DFT results

crystal & space group & system & functional & mean outward shift of the defect site's first shell of neighbours [Å] & largest shift of a host atom [Å] \\
\hline
LaY2LuO6 & P3m1 & neutral lanthanum-on-yttrium antisite (4-fold site), supercell of 30 atoms & DFT (PBEsol) & 0.078 & 0.084 \\
InGa3O6 & Cm & neutral gallium vacancy (site 3 of 3), supercell of 30 atoms & DFT (PBE) & 0.130 & 0.223 \\
SnPtSe4 & P-3m1 & neutral Sn-on-Se antisite (next to 3 Sn), 24-atom cell & PBE+D3(BJ) & 0.027 & 0.089 \\
SnSi4C5 & Imm2 & neutral C vacancy (next to 2 Si and 2 Sn), 30-atom cell & DFT (PBE) & -0.032 & 0.207 \\
Si3GeSn2 & P3m1 & neutral Sn vacancy (site 2 of 2), 24-atom cell & DFT (r2SCAN) & -0.468 & 0.567 \\
In4PSb3 & Pmm2 & neutral antimony vacancy (site 2 of 2), supercell of 32 atoms & DFT (r2SCAN) & -0.112 & 0.725 \\
InAlPAs & P3m1 & neutral arsenic vacancy (site 3 of 3), supercell of 36 atoms & DFT (r2SCAN) & -0.224 & 0.438 \\
Hg2Zn3S5 & Cm & neutral sulfur vacancy (site 4 of 5), supercell of 30 atoms & DFT (r2SCAN) & -0.069 & 1.506 \\
Ba3Sr2Ta2Nb2O15 & P3m1 & neutral oxygen vacancy (site 1 of 5), supercell of 24 atoms & DFT (PBEsol) & 0.227 & 0.268 \\
rock-salt vanadium(IV) carbide & - & neutral vanadium vacancy, supercell of 32 atoms & DFT (PBEsol) & -0.011 & 0.049 \\
filled skutterudite LaOs4As12 & - & neutral osmium-on-arsenic antisite, supercell of 34 atoms & DFT (PBEsol) & -0.101 & 0.155 \\
Co2NiSi6 & I4/mmm & neutral silicon vacancy (next to 4 Co), supercell of 45 atoms & DFT (PBE) & -0.117 & 0.117 \\
lead(IV) fluoride & I4/mmm & neutral fluorine vacancy (2-fold site), supercell of 25 atoms & PBE+D3(BJ) & 0.148 & 0.148 \\
Mo4SSe7 & Cm & neutral molybdenum vacancy (site 4 of 4), supercell of 24 atoms & PBE+D3(BJ) & -0.014 & 0.504 \\
CuCrS2 & R3m & neutral S vacancy (6-fold site), 28-atom cell & DFT (r2SCAN) & -0.250 & 0.582 \\
delafossite CuInO2 & R-3m & neutral Cu vacancy, 28-atom cell & DFT (PBEsol) & 0.010 & 0.097 \\